Calculated properties

compound & symmetry & functional & result \\
\hline
KAlS2 & P212121 & DFT-r2SCAN & ρ 2.15 g/cm³; ΔE vs. competing phases 68 meV per atom; cohesive energy 4.05 eV atom⁻¹ \\
YCo2In & Pmma, #51 & DFT-r2SCAN & ρ 7.35 g/cm³; ΔE vs. competing phases 21 meV per atom; cohesive energy 4.29 eV atom⁻¹; electronic DOS g(E_F) 0.55 per eV per atom \\
Mn4FeSb4As & C2/c, #15 & DFT-r2SCAN & volume 20.3 Å³/atom \\
TaNbReB & Amm2, #38 & DFT-PBE & calculated band gap 0.00 eV \\